DFT results

Q: What does r²SCAN+rVV10 give for monoclinic Si<sub>4</sub>TeS in P2<sub>1</sub>/m, monoclinic (without spin polarization)?
A: The atomic volume is 23.4 A^3/atom.

Q: What does band alignment (HSE06, as a correction to r²SCAN+rVV10) give for monoclinic ZnAg<sub>2</sub>SiTeS<sub>3</sub>(110) surface in Cm, monoclinic (remark: from the mean of two faces 0.7 eV apart; about 0.6 eV more on a face of like energy)?
A: The HSE06 driving force for water oxidation at pH 7 is 0.39 eV.

Task: estimate the r²SCAN+D4 result for rhombohedral Hf<sub>2</sub>AsTe<sub>2</sub> in R-3m, rhombohedral.
Answer: atomic volume 26.1 A^3/atom

Task: estimate the r²SCAN+rVV10 result for orthorhombic NaC<sub>3</sub>ON<sub>3</sub> in Pbca, orthorhombic.
Answer: self-trapped hole (STH) binding energy 0.835 eV and ε<sub>STH</sub> − ε<sub>VBM</sub> 1.98 eV

Q: What does HSE06 give for CuCdAlTe3 in C2221 (carriers: holes)?
A: The minimum effective mass of holes over all directions at the HSE06 level is 0.60 m_0, the largest eigenvalue of the HSE06 hole effective mass tensor is 0.61 m_0, the assured hole density-of-states effective mass (HSE06) is 0.70 m_0, the valence band complexity factor N<sub>v</sub>*K* from HSE06 is 1.3, the assured valence-band Fermi surface complexity factor N<sub>v</sub>*K* from HSE06 is 1.3 and the minimum vertical separation between the two highest valence bands near the VBM (HSE06) is 0.02 eV.

Q: What does the study of a defect (r²SCAN+rVV10, against HSE06's band edges) give for the O interstitial (O<sub>i</sub>) in trigonal InSiTe<sub>3</sub> in P-31m, trigonal?
A: The defect formation enthalpy at mid-gap E<sub>F</sub> under the growth conditions most favourable to the defect is 2.59 eV and the formation energy of the interstitial with the Fermi level at midgap, referenced to the pure element is -1.78 eV.

Q: What does r2SCAN give for cubic HgTe(211) surface in F-43m, cubic?
A: The E<sub>surf</sub> is 0.19 J/m^2.

Task: estimate the HSE06 result for Mg2InAsN4 in Pmn21.
Answer: total magnetic moment per atom 0.00 Bohr magnetons per atom

Task: estimate the r2SCAN result for ZrTi2C2 in R-3m.
Answer: total magnetic moment per atom 0.00 Bohr magnetons per atom

Q: What does r2SCAN give for rhombohedral InBi<sub>3</sub>O<sub>6</sub> in R-3, rhombohedral?
A: The atomic volume is 16.5 A^3/atom.

Task: estimate the r²SCAN+rVV10 result for triclinic Sn<sub>2</sub>CaF<sub>6</sub> in P-1, triclinic.
Answer: ρ 4.52 g/cm³, ΔE vs. competing phases -8 meV per atom and E<sub>coh</sub> per atom 4.67 eV/atom

Task: estimate the r2SCAN result for trigonal Y<sub>3</sub>C<sub>2</sub>(0001) surface in P-3m1, trigonal.
Answer: E<sub>surf</sub> 0.56 J/m^2

Q: What does r²SCAN+D4 give for trigonal BiGeTe<sub>3</sub> in P-31m, trigonal?
A: The K<sub>0</sub> is 22 GPa.

Q: What does r²SCAN+rVV10 give for monoclinic Cu<sub>2</sub>SiTe<sub>3</sub>(110) surface in Cc, monoclinic?
A: The E<sub>surf</sub> is 0.50 J/m^2.

Task: estimate the HSE06 result for monoclinic MgBiCsSe<sub>3</sub> in P2<sub>1</sub>/m, monoclinic.
Answer: calculated band gap E<sub>g</sub> 2.24 eV

Task: estimate the r²SCAN+U result for triclinic Na<sub>32</sub>Mn<sub>7</sub>O<sub>32</sub>C in P1, triclinic (remark: the magnetic order is undecided).
Answer: total magnetic moment per atom 0.29 Bohr magnetons per atom

Task: estimate the r2SCAN result for tetragonal Co<sub>6</sub>Fe in I4/mmm, tetragonal.
Answer: atomic volume 11.1 A^3/atom

Q: What does r2SCAN give for tetragonal Ga<sub>2</sub>Sc<sub>4</sub>O in I4/mmm, tetragonal?
A: The formation energy per atom is -1.35 eV/atom.

Task: estimate the r2SCAN result for GdNi2Sn in Pmma.
Answer: atomic volume 18.1 A^3/atom

Q: What does HSE06+D3 give for monoclinic AlIn<sub>7</sub>Sb<sub>24</sub>S<sub>48</sub> in Cm, monoclinic?
A: The calculated band gap with SOC is 1.90 eV, the ρ is 4.53 g/cm³ and the ΔE vs. competing phases is 117 meV per atom.

Task: estimate the r²SCAN+U result for triclinic TaMnO<sub>4</sub> in P-1, triclinic.
Answer: surface oxygen vacancy formation energy 2.05 eV

Task: estimate the HSE06 result for orthorhombic MoZn<sub>3</sub>N<sub>4</sub> in Pmn2<sub>1</sub>, orthorhombic.
Answer: smallest vertical energy difference, up to 5 eV, between the electron band and the next band near the conduction band edge in HSE06 0.01 eV

Q: What does HSEsol give for monoclinic Sn<sub>8</sub>Pb<sub>7</sub>NaTe<sub>16</sub> in Cm, monoclinic (without spin polarization)?
A: The formation energy per atom is -0.38 eV/atom.

Q: What does r²SCAN+rVV10 give for trigonal Cd<sub>4</sub>MgTe<sub>5</sub>(11-21) surface in P3m1, trigonal?
A: The E<sub>surf</sub> is 0.40 J/m^2.